Calculated properties

BH$_2$OH* dissociation into BH$_2$* and OH* on Ru(0001) by optB88-vdW//rev-vdW-DF2 (remark: the same calculation in rev-vdW-DF2 missed its lab check) => intrinsic activation energy of the surface step, from the adsorbed reactant 1.30 eV, E$_{TS}$ − E(gas-phase reactant) -0.62 eV
the reaction MoO(PhEt)* → Mo(PhEt)* + O* on Mo(321), PhEt: ethylbenzene by r2SCAN+rVV10//rev-vdW-DF2 (remark: the same calculation in rev-vdW-DF2 missed its lab check) => intrinsic activation energy of the surface step, from the adsorbed reactant 1.02 eV
scission of SiHI$_3$* into SiI$_3$* and H* on the (100) face of the δ phase of Ni$_2$Si terminated by Ni (axes b < a < c) by rev-vdW-DF2 (remark: this method missed its lab check; it probably has a faster way to split) => intrinsic activation energy of the surface step, from the adsorbed reactant 0.02 eV, E$_{TS}$ − E(gas-phase reactant) -2.41 eV
surface reaction AlH$_2$Cl_ads → AlH$_2$_ads + Cl_ads on single-crystal Ir(111) by r2SCAN+rVV10//rev-vdW-DF2 (remark: the same calculation in rev-vdW-DF2 missed its lab check; a bond is so stretched that an adsorbate may be little more than its pieces; the barrier may be far too high, as the path may not begin at the reactant's lowest pose) => intrinsic activation energy of the surface step, from the adsorbed reactant 1.48 eV